hexagonal K3Bi (#194); r2SCAN+rVV10; rigidity modulus: 7 GPa; Young's modulus: 18 GPa
UZrIr6 (P4/mmm); r²SCAN; rigidity modulus: 163 GPa; Young's modulus: 412 GPa
YAl3N4 (Cm); r²SCAN; rigidity modulus: 64 GPa; Young's modulus: 171 GPa
Sc3MgRh4 (R-3m); r²SCAN; rigidity modulus: 65 GPa; Young's modulus: 169 GPa
monoclinic Sr2SiO4; r²SCAN; rigidity modulus: 50 GPa; Young's modulus: 127 GPa
LaRhGa2 (Cmmm); PBEsol; rigidity modulus: 31 GPa; Young's modulus: 83 GPa
ScOs3B4 (#63); r²SCAN; rigidity modulus: 186 GPa; Young's modulus: 465 GPa
HfSb (Cmcm); r²SCAN; rigidity modulus: 64 GPa; Young's modulus: 159 GPa
Sc6GeS3 (#11); r²SCAN; rigidity modulus: 45 GPa; Young's modulus: 116 GPa
SrTiSi2O7 (#63); r²SCAN; rigidity modulus: 50 GPa; Young's modulus: 130 GPa
BaLaBi (#139); PBEsol; rigidity modulus: 14 GPa; Young's modulus: 37 GPa
CaCe(PO4)2 (#119); r2SCAN+rVV10; rigidity modulus: 52 GPa; Young's modulus: 138 GPa